DFT results

LAK on r²SCAN geometries gives a Ga atom (neighbours O at 1.83, 1.85, 1.86 and 1.87 Å; nearest metal Zn at 3.08 Å; 2.39 Å from the defect) at interstitial H (charge 0; as H on metal; nearest metals Zn at 1.7 Å, Ga at 2.4 Å, In at 2.7 Å, Zn at 2.8 Å and Ga at 2.9 Å) in amorphous InGaZnO4 (remark: a learned potential made the glass; the structure isn't a minimum in HSE06; this form is never the stable one in HSE06) a l = 0 component of the spin population in the atom's PAW augmentation sphere of -0.003 electrons, a p-projected spin density integrated over the atomic PAW sphere of -0.004 electrons and an on-site d spin population (PAW sphere) of -0.001 electrons.